[DFT (PBEsol)] CuNa2Cl3 in I4/mmm: bulk modulus = 33 GPa
[Stillinger-Weber (force field)] ordered Cd0.8Hg0.2Se0.4Te0.6 in R3m: bulk modulus = 46 GPa
[optB88-vdW] TlCaO3 in Pm-3m: bulk modulus = 93 GPa
[DFT (r2SCAN)] RuGe4 in P3121: bulk modulus = 110 GPa
[PET-MAD-S 1.6+D3(BJ) (machine-learned potential)] Al4PAsBiSb in Pm: bulk modulus = 60 GPa
[MACE-MPA-0 (machine-learned potential)] NiPd2Pt2Co3 in P-4m2: bulk modulus = 207 GPa
[MACE-MPA-0 (machine-learned potential)] MgPt4Sc5 in P4/mmm: bulk modulus = 85 GPa
[PET-OMAD-S (machine-learned potential)] ordered In0.4Ga0.6As0.6Sb0.4 in R3m: bulk modulus = 51 GPa